{"compound": "ZnO", "system": "vanadium dopant on a Zn site, charge +2, spin 1/2, about Cs symmetry, nucleus: Zn with 4 O at 1.93 to 2.09 Å, 3.31 Å from the atom with the most spin, mean of 2 alike", "method": "r²SCAN on HSE06 geometries", "eQV_zz/h (⁶⁷Zn) [MHz]": 21.9, "local spin population from Voronoi analysis [electrons]": 0.004}
{"compound": "InGaZnO4", "space_group": "P2/m", "system": "nearest-neighbor Sn_In–Vac_In pair, Ga and Zn ordered in rows, charge -1, spin 1/2, on the In site with 6 O at a mean 2.19 Å and the In site with 6 O at a mean 2.19 Å, about C1 symmetry, nucleus: Zn with 5 O at 1.97 to 2.20 Å, 2.02 Å from the atom with the most spin", "method": "DD-PBE0 on HSE06 geometries", "eQV_zz/h (⁶⁷Zn) [MHz]": -7.90, "local spin population from Voronoi analysis [electrons]": 0.006}